DFT results

Formula  Space group  Case  Theory  Remark  Result
TaW3Ir2  Cmmm  -  r2SCAN+rVV10  -  near-Fermi-level density of states (DOS, window half-width ≈ 0.2 eV) 0.421 states/eV per atom
IrAgNi2Al4  I4mm  -  DFT-r2SCAN  -  near-Fermi-level density of states (DOS, window half-width ≈ 0.2 eV) 0.410 states/eV per atom; Voigt–Reuss–Hill shear modulus 57.78 GPa; VRH-averaged elastic modulus E 155.4 GPa; C$_{11}$ 275.6 GPa; C$_{12}$ 80.09 GPa; C$_{13}$ 147.4 GPa
Ti2Ru7  Fmmm  +1.5% uniaxial strain along [001], other dimensions held  r2SCAN+SOC  -  near-Fermi-level density of states (DOS, window half-width ≈ 0.2 eV) 1.223 states/eV per atom
Zn$_{2}$Hg$_{3}$S$_{2}$Te$_{3}$  #8  -  BEEF-vdW  -  heat of formation -0.25 eV per atom
Sn2SeTe  P21/m  on the lattice of Ge2SeTe  rev-vdW-DF2  -  mean nearest-neighbour distance 2.831 Å; average distance from the Sn site to its first coordination shell 2.934 Å
α-UH₂O₄  -  -  DFT-PBEsol  doubtful  average electron effective mass 3.76 mₑ
FeNi5  P-62m  -  DFT-PBEsol  -  C$_{13}$ 133.8 GPa; C$_{33}$ 412.9 GPa; C$_{44}$ 76.84 GPa; maximum site-projected spin moment 2.735 μ_B; VRH Poisson's ratio 0.316; v$_{L}$ (polycrystal) 6.192 km/s
TiVMo$_{2}$O$_{6}$  #146  uniaxial strain ∥ [0001]: -2%  DFT-HSE06  doubtful  net magnetic moment μ 0.10 Bohr magnetons per atom
chalcopyrite ZnGeP2  I-42d  -1.5% biaxial strain in the (110) plane, other dimensions held  vdW-DF2  -  average electron effective mass 0.06 mₑ
Mn$_{2}$NiAl$_{3}$  #123  -  rev-vdW-DF2+SOC  -  net magnetic moment μ 0.76 Bohr magnetons per atom
In3Ga5Se5S3  P3m1  at 0.5 GPa  rev-vdW-DF2  -  directionally averaged hole effective mass (harmonic mean) 0.203 mₑ
NaRuO$_{3}$  #166  -  DFT-PBEsol  -  heat of formation -1.22 eV per atom
Cs2AgAuS2  P-6m2  P-6m2 order with 50% unlike pairs  DFT-r2SCAN  doubtful: it includes the strain energy of another functional's geometry  E$_{rel}$ (reference: P$\bar{6}$m2 ordering, 0% unlike pairs) 2.299 meV/atom
Sr2CdSeO6  Fm-3m  -  BEEF-vdW  doubtful: the gap is so narrow that the bands may be crossed or inverted  calculated band gap E$_{g}$ 0.07 eV
GeC  #156  -  LMBJ  -  calculated band gap E$_{g}$ 2.70 eV
PtSn4-type IrSn$_{4}$  -  ε$_{biax}$ = -3.6% in the (010) plane, all other strains zero  TM  doubtful  near-Fermi-level density of states (DOS, window half-width ≈ 0.2 eV) 0.297 states/eV per atom
Nb4Ir3Rh  Pmmm  -  rev-vdW-DF2  doubtful: it includes the strain energy of another functional's geometry  heat of formation -0.48 eV per atom
AgNa2VSe4  I-42m  on the lattice of KNa2VSe4  N12-SX  -  calculated band gap E$_{g}$ 1.23 eV
Tl$_{4}$HClBr$_{2}$  #10  -  DFT-r2SCAN  without LO-TO splitting  highest-frequency Γ mode without LO–TO splitting 390 cm^-1
C$_{5}$H$_{10}$N$_{2}$Te$_{2}$  #15  at 4 GPa  r2SCANh  -  calculated minimum direct energy gap 2.022 eV
InAlB$_{2}$Sb$_{4}$  #121  -  DFT-r2SCAN  -  calculated band gap E$_{g}$ 0.00 eV
FeAu$_{4}$PdSb  #123  -  optPBE-vdW  not the ground state; doubtful: it includes the strain energy of another functional's geometry  heat of formation 0.07 eV per atom
Sr2ZrTiO6  P4/mmm  on the lattice of Ba2ZrTiO6  evGW0@PBEsol  -  calculated minimum direct energy gap 4.381 eV; median photon energy hν for optical transitions 9.537 eV
Ti$_{3}$Te  #223  uniaxial strain ∥ [001]: +1%  DFT-PBEsol  -  volume per atom 16.9 Å^3/atom